First-principles data

Calculations on HfCp(NMe2)3 on bare Cu(100) (coverage 0.99 × 10¹⁴ cm⁻², molecular state) with rev-vdW-DF2 yield a shortest N(adsorbate)-Cu(surface) bond length of 2.18 Å.